Simulation summary

| compound | system | functional | remark | substrate work function before coating [eV] |
|---|---|---|---|---|
| pristine Ir(111) | ordered monolayer of the alkyne C20H38 (R-C≡CH → RCC* + ½ H2, R = octadecyl), 3.93 molecules/nm², 1 per cell | rev-vdW-DF2 | not checked against measurements | 5.78 |